Simulation summary

r²SCAN gives Zr₅Sn₃Se in P6₃/mcm an absorption of a small sphere in water (400 to 700 nm) of 13 μm²/μm³ and an absorption of a small sphere in water (700 to 1350 nm) of 5.6 μm²/μm³.
r²SCAN predicts that Y₃TaN₄ in Cmmm has an absorption of a small sphere in water (400 to 700 nm) of 34 μm²/μm³ and an absorption of a small sphere in water (700 to 1350 nm) of 8.6 μm²/μm³.
r²SCAN predicts that La₂IrPd in Amm2 has an absorption of a small sphere in water (400 to 700 nm) of 13 μm²/μm³ and an absorption of a small sphere in water (700 to 1350 nm) of 5.1 μm²/μm³.
r²SCAN gives CoCuSb in P4/nmm an absorption of a small sphere in water (400 to 700 nm) of 14 μm²/μm³ and an absorption of a small sphere in water (700 to 1350 nm) of 6.9 μm²/μm³.
r²SCAN+rVV10 gives La₂TeS in R-3m an absorption of a small sphere in water (400 to 700 nm) of 23 μm²/μm³ and an absorption of a small sphere in water (700 to 1350 nm) of 13 μm²/μm³.
r²SCAN+rVV10 predicts that Sr₂Bi₄Sb in Fmmm has an absorption of a small sphere in water (400 to 700 nm) of 25 μm²/μm³ and an absorption of a small sphere in water (700 to 1350 nm) of 2.7 μm²/μm³.
r²SCAN predicts that PdPtB in Pmn21 has an absorption of a small sphere in water (400 to 700 nm) of 15 μm²/μm³ and an absorption of a small sphere in water (700 to 1350 nm) of 7.3 μm²/μm³.
r²SCAN predicts that BaPd₂SnSb in P4/nmm has an absorption of a small sphere in water (400 to 700 nm) of 28 μm²/μm³ and an absorption of a small sphere in water (700 to 1350 nm) of 5.8 μm²/μm³.
r²SCAN predicts that SrMgAuGe₂ in I-4m2 has an absorption of a small sphere in water (400 to 700 nm) of 14 μm²/μm³ and an absorption of a small sphere in water (700 to 1350 nm) of 9.3 μm²/μm³.
r²SCAN predicts that Ca2AuGa5 in Cmcm has an absorption of a small sphere in water (400 to 700 nm) of 12 μm²/μm³ and an absorption of a small sphere in water (700 to 1350 nm) of 4.0 μm²/μm³.
r²SCAN gives MgHf2Ir3 in P4/mmm an absorption of a small sphere in water (400 to 700 nm) of 16 μm²/μm³ and an absorption of a small sphere in water (700 to 1350 nm) of 4.9 μm²/μm³.
r²SCAN predicts that La₃Cu₉Zn₂ in Immm has an absorption of a small sphere in water (400 to 700 nm) of 21 μm²/μm³ and an absorption of a small sphere in water (700 to 1350 nm) of 4.6 μm²/μm³.
r²SCAN gives Zr₇In in Fm-3m an absorption of a small sphere in water (400 to 700 nm) of 17 μm²/μm³ and an absorption of a small sphere in water (700 to 1350 nm) of 4.5 μm²/μm³.
r²SCAN gives Sr₂Mg₅As₃N₂ in I4/mmm an absorption of a small sphere in water (400 to 700 nm) of 4.3 μm²/μm³ and an absorption of a small sphere in water (700 to 1350 nm) of 12 μm²/μm³.
r²SCAN gives PdPt₆Al in P4/mmm an absorption of a small sphere in water (400 to 700 nm) of 15 μm²/μm³ and an absorption of a small sphere in water (700 to 1350 nm) of 3.0 μm²/μm³.
r²SCAN predicts that Zr₂V₃Mn in R-3m has an absorption of a small sphere in water (400 to 700 nm) of 13 μm²/μm³ and an absorption of a small sphere in water (700 to 1350 nm) of 3.4 μm²/μm³.
r²SCAN gives Fe₆RhIr in P4/mmm an absorption of a small sphere in water (400 to 700 nm) of 14 μm²/μm³ and an absorption of a small sphere in water (700 to 1350 nm) of 4.5 μm²/μm³.
r²SCAN+rVV10 gives rhombohedral Sb in R-3m an absorption of a small sphere in water (400 to 700 nm) of 6.7 μm²/μm³ and an absorption of a small sphere in water (700 to 1350 nm) of 2.2 μm²/μm³.
r²SCAN+rVV10 predicts that CaIn₂Bi₃ in C2/c has an absorption of a small sphere in water (400 to 700 nm) of 12 μm²/μm³ and an absorption of a small sphere in water (700 to 1350 nm) of 2.5 μm²/μm³.
r²SCAN gives Pd2AgZn2 in P4/mbm an absorption of a small sphere in water (400 to 700 nm) of 21 μm²/μm³ and an absorption of a small sphere in water (700 to 1350 nm) of 5.4 μm²/μm³.
r²SCAN gives WPd₁₂Al₃ in P4/mmm an absorption of a small sphere in water (400 to 700 nm) of 11 μm²/μm³ and an absorption of a small sphere in water (700 to 1350 nm) of 3.1 μm²/μm³.
r²SCAN gives V₃Ru₄Ge in Pmmm an absorption of a small sphere in water (400 to 700 nm) of 7.4 μm²/μm³ and an absorption of a small sphere in water (700 to 1350 nm) of 3.2 μm²/μm³.
r²SCAN gives Mg5PdGa4 in P4/mmm an absorption of a small sphere in water (400 to 700 nm) of 14 μm²/μm³ and an absorption of a small sphere in water (700 to 1350 nm) of 0.82 μm²/μm³.
r²SCAN predicts that RhAu₃Zn₇ in Cmcm has an absorption of a small sphere in water (400 to 700 nm) of 17 μm²/μm³ and an absorption of a small sphere in water (700 to 1350 nm) of 2.9 μm²/μm³.